Simulation summary

band alignment in G0W0 (on r2SCAN's bands) gives the MoBi2O5Cl2(100) surface (space group P2/c) an ionisation energy by G0W0 of 9.42 eV and an electron affinity by G0W0 of 5.44 eV. r2SCAN+rVV10 gives NH4RbAg2Cd2I8 (space group P222) a density of 4.72 g/cm³ and a cohesive energy of 2.63 eV/atom. HSE06 hybrid DFT gives Be3SiPS2Cl3 (space group C222) a computed least direct gap of 3.97 eV. r2SCAN meta-GGA predicts that Mg26O25 (space group Pmmm) has a volume of 11.1 Å³ per atom. r2SCAN+rVV10 gives Gd3NSe3 (space group Pnma) a density of 7.30 g/cm³, an energy above competing phases of -8 meV/atom and a cohesive energy of 5.80 eV/atom. r2SCAN meta-GGA gives a neutral nitrogen-site vacancy (V_N) in GaNi3Mo6N2 (space group C2) a change of the net moment by a vacancy of 0.00 μB. r2SCAN meta-GGA gives Al7ZnNb2 (space group Amm2) a volume of 15.7 Å³ per atom. r2SCAN meta-GGA predicts that Ce8ON7 (space group Fm-3m) (spin polarisation off) has a volume of 15.9 Å³ per atom. r2SCAN+rVV10 predicts that VRb2CsSe3S (space group Pnma) has a computed least direct gap of 1.59 eV. DFT (PBEsol) gives Al12Ta (space group P63/m) a magnetic moment of 0.00 μB per atom. r2SCAN meta-GGA predicts that the Al2InCl7(010) surface (space group C2) has a surface energy of 0.06 J/m². HSE06 hybrid DFT gives ZnHgTlLiS4 (space group I-4) a computed band gap of 1.71 eV. r2SCAN meta-GGA gives the Cu5La6Sb8(001) surface (space group I-4) a surface energy of 0.82 J/m². derived from HSE06, and from the study of self-trapping (r2SCAN, with the carrier's self-interaction removed), with any spin-orbit correction gives Bi2Mo3O12 (dibismuth trimolybdenum dodecaoxide) (space group Pba2) a computed band gap, with any spin-orbit shift, less the depth of the self-trapped electron's level of 2.01 eV. r2SCAN meta-GGA gives ZrSc3C3 (space group I4132) a volume of 15.1 Å³ per atom. HSEsol gives Ta2Hf2Y3LaN10 (space group P1) a computed least direct gap of 1.10 eV, a density of 9.06 g/cm³ and an energy above competing phases of 24 meV/atom.